La2Sn [I4/mmm]
functional: r2SCAN+rVV10
maximum magnetic moment on an individual atom: 0.11 μ_B
magnetic polarization J: 0.00 T
absolute DOS spin polarization at E_F: 0.00 %
energy of the lowest non-ferromagnetic order relative to the ferromagnetic state: -10 meV per magnetic atom

HfTi3N4 [P63/mmc], (10-12) surface plane
functional: DFT (r2SCAN)
γ_surf: 2.03 J/m²

La2Th3O [C2/m], (11-2) surface plane
functional: DFT (r2SCAN)
E_vac − E_F: 3.41 eV

K8Ba7Nb8PoS32 [P1]
functional: DFT (r2SCAN)
K_0: 24 GPa